Zr2PS2 in R-3m, no. 166, Cl_S defect, sublattice concentration 1/14; HISS; electronic DOS in a window of about ±0.4 eV centered on the Fermi energy 0.270 states/eV per atom
Ga3La in P63/mmc, no. 194, Si_Ga defect, sublattice concentration 1/18; LDA; electronic DOS in a window of about ±0.4 eV centered on the Fermi energy 0.316 states/eV per atom
MoW3Nb3Ta in R3m, no. 160; GGA-PBEsol; electronic DOS in a window of about ±0.4 eV centered on the Fermi energy 0.692 states/eV per atom
Hf2MnCo3 in P63/mmc, Sc substituting for Hf, 1 in 12; GGA-PBEsol (remark: not the ground state); electronic DOS in a window of about ±0.4 eV centered on the Fermi energy 1.181 states/eV per atom; spin polarization P close to the Fermi level 1.50 %; highest spin moment of any atom 0.699 Bohr magnetons
Ti2RhPtCu2Al2 in P-4m2; r2SCAN-L; electronic DOS in a window of about ±0.4 eV centered on the Fermi energy 0.554 states/eV per atom
Pd7Ru in Fm-3m, no. 225, Ni_Ru defect, sublattice concentration 1/4; HSE; electronic DOS in a window of about ±0.4 eV centered on the Fermi energy 1.100 states/eV per atom
cubic Laves phase Co2Ti; r2SCAN+rVV10; electronic DOS in a window of about ±0.4 eV centered on the Fermi energy 1.324 states/eV per atom
Al2NbTi in I-4m2, no. 119, Sn_Al defect (site 1 of 2), sublattice concentration 1/18; LDA; electronic DOS in a window of about ±0.4 eV centered on the Fermi energy 0.685 states/eV per atom
Pt2Al3 in P-3m1; r2SCAN+SOC; electronic DOS in a window of about ±0.4 eV centered on the Fermi energy 0.177 states/eV per atom
W4MoGe5Si5 in Cm, neutral Si vacancy (site 3 of 5), 30-atom cell; GGA-PBEsol; electronic DOS in a window of about ±0.4 eV centered on the Fermi energy 0.338 states/eV per atom
GaMnMoN in P-3m1, no. 164; GGA-PBEsol; electronic DOS in a window of about ±0.4 eV centered on the Fermi energy 0.645 states/eV per atom; spin polarization P close to the Fermi level -28.63 %; highest spin moment of any atom 1.500 Bohr magnetons
ZnRu3V2 in P4/mmm, no. 123, Au_Ru defect (next to 6 Ru and 8 V), sublattice concentration 1/12; r²SCAN; electronic DOS in a window of about ±0.4 eV centered on the Fermi energy 0.594 states/eV per atom
Bi3Ba7O2 in I4/mmm, no. 139, v_Bi^{×} defect (9-fold site), 24 atoms per supercell; HSE; electronic DOS in a window of about ±0.4 eV centered on the Fermi energy 0.526 states/eV per atom
TiWCo5RuAl4 in Pmmm; GGA-PBEsol; electronic DOS in a window of about ±0.4 eV centered on the Fermi energy 0.585 states/eV per atom; spin polarization P close to the Fermi level 13.93 %; highest spin moment of any atom 0.636 Bohr magnetons; alloy formation enthalpy from the Pmmm parent compounds TiWRu6Al4 and TiWCo6Al4 22.01 meV atom⁻¹
SnAu4Y in P4/mmm, no. 123, v_Y^{×} defect, 24 atoms per supercell; GGA-PBEsol; electronic DOS in a window of about ±0.4 eV centered on the Fermi energy 0.368 states/eV per atom
Sn9La2Mg in P4/mmm, no. 123, Ga_Sn defect (site 3 of 4), sublattice concentration 1/18; r²SCAN; electronic DOS in a window of about ±0.4 eV centered on the Fermi energy 0.465 states/eV per atom
OsLaRb2O6 in Fm-3m, no. 225, Zr_La defect, sublattice concentration 1/4; BEEF-vdW; electronic DOS in a window of about ±0.4 eV centered on the Fermi energy 0.567 states/eV per atom
Sn5Ge4Si3 in Cm, no. 8, v_Si^{×} defect (next to 3 Ge and 1 Si), 36 atoms per supercell; r²SCAN; electronic DOS in a window of about ±0.4 eV centered on the Fermi energy 0.154 states/eV per atom
Al2Pt3 in P63/mmc, no. 194; OFR2; electronic DOS in a window of about ±0.4 eV centered on the Fermi energy 0.221 states/eV per atom
InCu2Ba in R-3m, no. 166; HSE; electronic DOS in a window of about ±0.4 eV centered on the Fermi energy 0.440 states/eV per atom
Hf5Ge3 in P63/mcm, no. 193, W_Ge defect, sublattice concentration 1/12; BEEF-vdW; electronic DOS in a window of about ±0.4 eV centered on the Fermi energy 0.585 states/eV per atom
Sc4GeS2 in P21/m, no. 11; GGA-PBEsol; electronic DOS in a window of about ±0.4 eV centered on the Fermi energy 0.635 states/eV per atom
InHf3N2 in P63/mmc, no. 194, Bi_In defect, sublattice concentration 1/6; GGA-PBEsol; electronic DOS in a window of about ±0.4 eV centered on the Fermi energy 0.358 states/eV per atom
Pt3CaP in C2/m, no. 12, v_Pt^{×} defect (12-fold site), 30 atoms per supercell; r2SCAN+SOC; electronic DOS in a window of about ±0.4 eV centered on the Fermi energy 0.354 states/eV per atom
GaInCo4Fe2 in P4/mmm, no. 123; GGA-PBEsol; electronic DOS in a window of about ±0.4 eV centered on the Fermi energy 0.576 states/eV per atom; spin polarization P close to the Fermi level -21.85 %; highest spin moment of any atom 2.837 Bohr magnetons; alloy formation enthalpy from the Fm-3m parent compounds FeCo2Ga and FeCo2In 8.242 meV atom⁻¹
Ni2VTiSi2Ge2 in Fmmm, no. 69; r²SCAN; electronic DOS in a window of about ±0.4 eV centered on the Fermi energy 0.576 states/eV per atom
Ca2Pd7GaP3 in I-4m2; HSE; electronic DOS in a window of about ±0.4 eV centered on the Fermi energy 0.308 states/eV per atom
Au2Sr2Sb in Immm, no. 71; HSE; electronic DOS in a window of about ±0.4 eV centered on the Fermi energy 0.408 states/eV per atom; Voigt–Reuss–Hill shear modulus 17.06 GPa; Hill-averaged Young's modulus 45.87 GPa; isotropic Poisson ratio (VRH) 0.344
Ni2Pd2CoFe5 in P4/mmm, no. 123, Mn_Fe defect (next to 4 Co, 4 Fe and 4 Ni), doped with 10% manganese; GGA-PBEsol; electronic DOS in a window of about ±0.4 eV centered on the Fermi energy 0.935 states/eV per atom; spin polarization P close to the Fermi level -46.25 %; total spin magnetic moment of the cell 35.29 Bohr magnetons; highest spin moment of any atom 3.045 Bohr magnetons
2H-TaS2 in P63/mmc, Gd substituting for Ta, 25% Gd; LDA; electronic DOS in a window of about ±0.4 eV centered on the Fermi energy 0.775 states/eV per atom; spin polarization P close to the Fermi level -2.73 %; total spin magnetic moment of the cell 7.241 Bohr magnetons; highest spin moment of any atom 7.201 Bohr magnetons
PdMgSrBa in R3m, no. 160, Pd_Sr^{×} defect, 28 atoms per supercell; vdW-DF3-opt1; electronic DOS in a window of about ±0.4 eV centered on the Fermi energy 0.715 states/eV per atom
Ga3AgCa2Ge4 in P-4m2, no. 115, Cu_Ag defect, doped with 16.7% copper; LDA (remark: doubtful: the cells may differ in a second way, such as a distortion that only some of them made, so their differences needn't come from the stated change); electronic DOS in a window of about ±0.4 eV centered on the Fermi energy 0.281 states/eV per atom